Formula  Space group  Case  Functional  Remark  Highest phonon wavenumber at q = 0 (without LO–TO splitting) [cm-1]
Mo2HfSe5Te  Cm  -  rVV10  without LO-TO splitting  307
PdNi2Al  P4/mmm  -1% uniaxial strain along [001]  HSE  without LO-TO splitting  291
Rb4HCl2Br  P2/m  uniaxial strain ∥ [100]: +1%, transverse dimensions constant  HSE  without LO-TO splitting  433
GaAg2Ca3  P4/mmm  -  r²SCAN  without LO-TO splitting  175
HfV2Al4  I4/mmm  -  HSE  without LO-TO splitting  418
GaInSTe2  Cc  -1.5% (001) biaxial strain, out-of-plane dimension fixed  GGA-PBEsol  without LO-TO splitting  361
PbSi3C3Sn  Pm  +2% (001) biaxial strain  r²SCAN  without LO-TO splitting  844
Mg7SrO8  P3m1  -  MACE-MPA-0+D3(BJ) (machine-learned potential)  without LO-TO splitting  571